Calculated properties

We ran r²SCAN (VASP) on N on Si's site at the extrinsic stacking fault on (111) in Si (space group Fd-3m) (charge 0, with its carrier, as in a heavily doped crystal) and found that its Q<sub>Bader</sub>(N), site nearest the fault plane is -2.1 e, its minimum N–Si separation for the site nearest the fault plane is 2.006 Å, its distance of the N atom from its nominal position when occupying the site nearest the fault plane is 0.01 Å, its Bader charge of N far from the fault is -2.1 e, its shortest N–Si bond length far from the fault is 2.013 Å and its N off-site displacement (far from the fault plane) is 0.00 Å.
When the V<sub>Ge</sub>–C<sub>Ge</sub> center in germanium-I (at the measured lattice, charge -2, spin 1, about Cs symmetry, nucleus: Ge with 3 Ge at 2.49 to 2.52 Å, 4.19 Å from the atom with the most spin, mean of 2 alike) is calculated with r²SCAN on HSE06 geometries (remark: the isotropic part lacks core polarization), the isotropic hyperfine coupling A<sub>iso</sub> of the ⁷³Ge nucleus is -86.2 MHz and the ⁷³Ge anisotropic hf coupling A<sub>aniso</sub> (A∥ = A<sub>iso</sub> + 2A_aniso) is -3.39 MHz.
When an ordered monolayer of the carboxylic acid C13H10O2 (R-COOH → RCOO* + ½ H2, R = biphenyl-4-yl) on clean copper (100) surface (molecules packed at 5.26 per nm², 2 to a cell) is calculated with rev-vdW-DF2, the average number of bonds to the surface is 2.5 per molecule and the average O(molecule)–Cu(surface) bond distance is 2.03 Å.
When Cd_i in amorphous InGaZnO<sub>4</sub> (charge state q = +2, arithmetic mean over cells) is calculated with r2SCAN (remark: not checked against measurements; a learned potential made the glass; a lower path may be missing; the glass settles at the lowest site, which raises the barrier), the barrier for 10 Å migration out of its deepest site is 2.31 eV.
When the O<sub>i</sub>–Zr<sub>Y</sub> center in cubic yttrium oxide (energetically preferred configuration in each charge state) is calculated with r2SCAN (remark: not checked against measurements), the ΔV<sub>rel</sub> (q = -2, E<sub>F</sub> = E<sub>V</sub>) is 4.6 Å^3 and the charge-state -2 relaxation volume, Fermi level pinned to the conduction band edge is -4.1 Å^3.
When an ordered monolayer of the alcohol C12H26O (R-OH → RO* + ½ H2, R = dodecyl) on bare Ir(111) (5.24 molecules per nm², 1 per cell) is calculated with optB88-vdW on rev-vdW-DF2 geometries (remark: this kind of calculation missed its lab check; such changes were mostly too negative; noisy by about 0.05 eV), the work function difference (coated minus uncoated) is -1.19 eV.
We ran r2SCAN on an O atom (bonded to 3 In and 1 Ga; 3.36 Å from the defect) at an O vacancy (charge 0; the missing O was bonded to 1 In and 2 Ga; nearest metals In at 1.8 Å, Ga at 1.8 Å, Ga at 3.0 Å, Ga at 3.1 Å and Ga at 3.5 Å) in amorphous In-Ga oxide (In:Ga = 1:5) (remark: such values missed their lab check; a learned potential made the glass; the sign means little, as η is near 1) and found that its C_Q(¹⁷O) is -2.24 MHz and its electric-field-gradient (EFG) asymmetry η is 0.97.
We ran r²SCAN + transition-state theory with a kT/h prefactor on an O vacancy near the interface of SiO2 on relaxed Si0.25Ge0.75(001) (1.4 Å into the amorphous SiO2 from interface 1, total charge 0, reaction: Si-Si + H2 → Si-H + H-Si) (remark: one path at one site in one model; the reactants have a lower arrangement; not checked against measurements) and found that its log10(k<sub>forward</sub> [s⁻¹]), ZPE included, at 125 °C is -19.6 and its log10(k<sub>forward</sub> [s⁻¹]), ZPE included, at 400 °C is -6.1.
We ran r²SCAN+rVV10 on the reaction AsH2C(CH3)3(g) + CH3* → AsHC(CH3)3* + CH4(g) (exchange with a surface group; the molecule's H atom bonds to the surface group's C atom, and the rest of the molecule stays on the surface) at a surface Ga atom on GaP(110), otherwise clean (H on an adjacent P atom, 1.25 nm² surface cell) (remark: its k-points omit Γ, so the gap may be too wide) and found that its vacuum-referenced highest occupied level of the unreacted slab is -5.62 eV, its slab LUMO energy relative to vacuum before the reaction step is -3.71 eV and its energy of the slab's highest occupied state with respect to vacuum after reaction and desorption of any gaseous byproduct is -5.27 eV.
When an O vacancy near the interface of ZrO2/SiO2 on Si(001) (1.7 Å into the amorphous SiO2 from interface 3, the second interface of SiO2 with ZrO2, at a site bonded to 2 Si) is calculated with HISS (remark: one site in one model; includes a wider rearrangement of the stack; not converged with the cell's size; the same calculation in HSE06 missed its lab check), the Fermi energy relative to the Si VBM at which charge states +2 and 0 are equally stable is 0.33 eV.
When an O atom (neighbours Zn at 1.89 Å (which has 4 O), Zn at 1.91 Å (4 O), In at 2.13 Å (6 O)) in low-density non-crystalline InGaZnO<sub>4</sub> (mass density 5.53 g/cm³) (no defects, quench #8, broadening = 1 eV, energy calibrated to expt. ZnO peak) is calculated with LAK with a full core hole on r²SCAN geometries (remark: such values missed their lab check; a learned potential made the glass), the leading-edge position of the O K-edge XAS at σ<sub>abs</sub> = 0.25 Mb is 531.23 eV, the center of mass of the O K-edge XAS spectrum between 528 and 548 eV is 538.02 eV, the 1st peak energy in O K-XANES (of 3 peaks) is 533.5 eV, the energy of the 2nd of 3 peaks in the O K-edge XANES is 535.8 eV and the energy of the 3rd of 3 peaks in the O K-edge XAS spectrum is 538.4 eV.
We ran rev-vdW-DF2 on a COD overlayer on Rh(100) (1.16 nm² cell, cod: 1,5-cyclooctadiene) (remark: not checked against measurements; lies above a mixture of thinner and denser layers in rev-vdW-DF2) and found that its average chemisorption or physisorption energy per adsorbate at 2.6 per nm², negative if bound is -1.87 eV.
We ran TASK on an N vacancy decorated with 2 H atoms in the interfacial region of Al<sub>2</sub>O<sub>3</sub> on Al<sub>0.25</sub>Ga<sub>0.75</sub>N(0001) (at a depth of 1.5 Å in Al<sub>0.25</sub>Ga<sub>0.75</sub>N, measured from interface 1 between its Ga face (0001) and Al<sub>2</sub>O<sub>3</sub>) (remark: one site in one model; one charge is only metastable; the same calculation in HSE06 missed its lab check) and found that its -1/-2 CTL relative to the Al<sub>0.25</sub>Ga<sub>0.75</sub>N VBM is 4.29 eV and its -2/-3 CTL relative to the Al<sub>0.25</sub>Ga<sub>0.75</sub>N VBM is 4.38 eV.
We ran HSE06 on a vacancy of B beside O on N's site in free-standing monolayer h-BN (remark: a lower bound, as the guest's own compounds aren't counted; not checked against measurements) and found that its E<sub>f</sub> (q = 0, B-rich, μ_O from O<sub>2</sub> gas) is 2.97 eV and its E<sub>f</sub> (q = 0, N-rich, μ_O from O<sub>2</sub> gas) is 2.97 eV.
We ran RPBE//r²SCAN+rVV10 on the removal of one surface atom as NH3(g) on β-phase Si<sub>3</sub>N<sub>4</sub>(10-10) with 4.5 NH<sub>2</sub> and 4.5 NH per nm² and 3.0 HF per nm² adsorbed on it (surface unit cell of 1.32 nm²) (remark: not checked against measurements; an upper bound) and found that its removal energy at the easiest site found, with any ligands taken from the surface is 0.04 eV.
When Pca2₁ ZrO<sub>2</sub> with Ca on 6.25% and Ta on 12.5% of the cation sites (σ = 0, single SQS configuration, Zr<sub>26</sub>Ta<sub>4</sub>Ca<sub>2</sub>O<sub>64</sub>) is calculated with r²SCAN+rVV10 (remark: not checked against measurements), the calculated electronic band gap (counting any defect levels) is 4.06 eV.